double perovskite Ca<sub>2</sub>AlTaO<sub>6</sub>, (010) facet, 8.1 Å film; r2SCAN; calculated direct gap E<sub>g</sub>,dir 3.696 eV
HgZn<sub>3</sub>STe<sub>3</sub> [#38]; HSE06; calculated direct gap E<sub>g</sub>,dir 0.968 eV